At the GGA-PBE level, InGaPAs in Pmm2, no. 25 shows a lattice constant a of 4.111 Å, a lattice constant b of 4.138 Å, a lattice constant c of 5.880 Å, a density of 4.821 g/cm³, a mean distance to the nearest neighbour of 2.486 Å and a shortest distance from In to its first shell of neighbours of 2.572 Å.
At the GGA-PBE level, NaSr2LaTi4O12 in P-42m, no. 111 ((001) biaxial strain, ε = +1.6%) shows a lattice constant a of 5.609 Å, a lattice constant c of 7.806 Å, a density of 4.873 g/cm³, a mean distance to the nearest neighbour of 2.100 Å, a shortest distance from La to its first shell of neighbours of 2.554 Å and a longest distance from La to its first shell of neighbours of 2.913 Å.
At the GGA-PBE level, BaSrRu2O6 in P4/mmm, no. 123 ((001) biaxial strain, ε = -1.5%) shows a lattice constant a of 3.950 Å, a lattice constant c of 8.086 Å, a density of 6.883 g/cm³, a mean distance to the nearest neighbour of 2.146 Å, a shortest distance from O to its first shell of neighbours of 1.976 Å and a longest distance from O to its first shell of neighbours of 2.047 Å.
At the GGA-PBE level, Fe3AuC2 in P6/mmm, no. 191 shows a lattice constant a of 5.214 Å and a lattice constant c of 2.623 Å.
According to GGA-PBEsol, Si (silicon) in C2/m, no. 12 ((001) biaxial strain, ε = -0.8%) has a lattice constant a of 13.71 Å, a lattice constant b of 3.816 Å, a lattice constant c of 6.366 Å, a density of 2.256 g/cm³, a mean distance to the nearest neighbour of 2.335 Å and a shortest distance from Si to its first shell of neighbours of 2.319 Å. In experiments on unstrained Si (phase not stated), the density is 2.332 g/cm³ (single crystal, 77.2 K).
According to GGA-PBEsol, β-Sn-type indium antimonide has a lattice constant a of 5.810 Å, a lattice constant c of 3.163 Å, a density of 7.359 g/cm³, a mean distance to the nearest neighbour of 3.011 Å, a shortest distance from In to its first shell of neighbours of 3.011 Å and a longest distance from In to its first shell of neighbours of 3.163 Å. Measurements on InSb (zincblende, F-43m) find a density of 5.774 g/cm³ (300 K).
According to GGA-PBEsol, La2CuTiO6 in Fm-3m, no. 225 has a lattice constant a of 7.781 Å, a density of 6.842 g/cm³ and a mean distance to the nearest neighbour of 2.086 Å.
At the GGA-PBE level, Al12Sb3PAs8 in Cm, no. 8 shows a lattice constant a of 13.68 Å, a lattice constant b of 12.39 Å, a lattice constant c of 7.139 Å, a density of 3.677 g/cm³, a mean distance to the nearest neighbour of 2.488 Å and a β of the conventional cell of 100.1 °.
At the GGA-PBEsol level, WMo7N8 in P-6m2, no. 187 (-0.5% [0001] uniaxial strain) shows a lattice constant a of 2.837 Å, a lattice constant c of 22.53 Å, a density of 10.23 g/cm³, a mean distance to the nearest neighbour of 2.140 Å, a shortest distance from N to its first shell of neighbours of 2.119 Å and a longest distance from N to its first shell of neighbours of 2.221 Å.
At the GGA-PBE level, Sr2HfMnO6 in P4/mmm, no. 123 (-1% [001] uniaxial strain) (remark: not the ground state) shows a lattice constant a of 4.046 Å, a lattice constant c of 7.812 Å, a density of 6.554 g/cm³, a mean distance to the nearest neighbour of 2.108 Å, a shortest distance from Hf to its first shell of neighbours of 2.023 Å and a longest distance from Hf to its first shell of neighbours of 2.065 Å.
According to GGA-PBE, Rh4NiGa2Sb in Pbam, no. 55 has a lattice constant a of 5.568 Å, a lattice constant b of 10.50 Å and a lattice constant c of 4.039 Å.
At the GGA-PBE level, NbMn2Al in Fm-3m, no. 225 shows a lattice constant a of 5.998 Å, a density of 7.073 g/cm³, a mean distance to the nearest neighbour of 2.597 Å, a shortest distance from Nb to its first shell of neighbours of 2.597 Å and a longest distance from Nb to its first shell of neighbours of 2.597 Å.
According to GGA-PBEsol, VSe in Fm-3m (started as rocksalt) (remark: not the ground state) has a lattice constant a of 5.208 Å, a density of 6.110 g/cm³, a mean distance to the nearest neighbour of 2.604 Å and a shortest distance from V to another atom of 2.604 Å.
At the GGA-PBE level, Ho2Ni7CdP3 in I-4m2, no. 119 shows a lattice constant a of 3.879 Å and a lattice constant c of 24.62 Å.
At the GGA-PBE level, ramsdellite MnO2 in Pnma (-3% biaxial strain in the (001) plane) shows a lattice constant a of 9.013 Å, a lattice constant b of 2.784 Å, a lattice constant c of 4.786 Å, a density of 4.808 g/cm³, a mean distance to the nearest neighbour of 1.880 Å and a shortest distance from O to its first shell of neighbours of 1.876 Å. Experimentally, MnO2 (ramsdellite, Pnma) has a = 4.5, c = 9.3 Å (approximate, rounded value, on the paper's own axes). Experimentally, unstrained MnO2 (ramsdellite, Pnma) has a density of 4.874 g/cm³ (from unit cell).
At the PBE+D3(BJ) level, MoWS4 in P-6m2, no. 187 (P = 1 GPa) shows a lattice constant a of 3.142 Å, a lattice constant c of 11.95 Å, a density of 6.635 g/cm³, a mean distance to the nearest neighbour of 2.400 Å and a mean distance from the W site to its 6 nearest neighbours of 2.404 Å.
At the GGA-PBE level, BaSr2Ti3O9 in P-3m1, no. 164 shows a lattice constant a of 5.621 Å, a lattice constant c of 6.876 Å, a density of 5.297 g/cm³, a mean distance to the nearest neighbour of 2.145 Å, a shortest distance from O to its first shell of neighbours of 1.984 Å and a longest distance from O to its first shell of neighbours of 1.991 Å.
According to DFT-LDA, Mo3Mn3IrPt in Pm, no. 6 ((001) biaxial strain, ε = +1.5%) has a lattice constant a of 5.416 Å, a lattice constant b of 4.275 Å, a lattice constant c of 5.328 Å, a density of 13.06 g/cm³, a mean distance to the nearest neighbour of 2.531 Å and a shortest distance from Mo to its first shell of neighbours of 2.475 Å.
At the GGA-PBE level, Dy5Ni2Bi in I4/mcm shows a lattice constant a of 7.693 Å and a lattice constant c of 13.50 Å.
At the r2SCAN meta-GGA level, PtCu2Al3 in P4/mmm, no. 123 shows a lattice constant a of 3.102 Å, a lattice constant c of 8.425 Å, a density of 8.259 g/cm³, a mean distance to the nearest neighbour of 2.596 Å, a shortest distance from Pt to its first shell of neighbours of 2.629 Å and a longest distance from Pt to its first shell of neighbours of 3.102 Å.
According to PBE+D3(BJ), SbNbAs2Cl2 in P-6m2 has a lattice constant a of 3.280 Å, a lattice constant c of 13.58 Å, a density of 5.714 g/cm³ and a mean distance to the nearest neighbour of 2.753 Å.
According to PBE+U, AgCuFeO2 in Pnma, no. 62 has a lattice constant a of 8.544 Å, a lattice constant b of 3.057 Å and a lattice constant c of 10.27 Å.
At the rev-vdW-DF2 level, C (carbon) in R-3m, no. 166 (initial symmetry R-3m, configuration 1) shows a lattice constant a of 2.465 Å, a lattice constant c of 20.55 Å, a density of 2.213 g/cm³, a mean distance to the nearest neighbour of 1.423 Å and a shortest distance from C to another atom of 1.423 Å. Experiment gives C (hexagonal, P63/mmc) a density of 2.27 g/cm³ (293 K).
According to GGA-PBEsol, Cd3SeTe2 in I-4m2 (at 4.5 GPa) has a lattice constant a of 4.394 Å, a lattice constant c of 18.39 Å, a density of 6.279 g/cm³, a mean distance to the nearest neighbour of 2.659 Å, a shortest distance from Te to its first shell of neighbours of 2.723 Å and a longest distance from Te to its first shell of neighbours of 2.723 Å.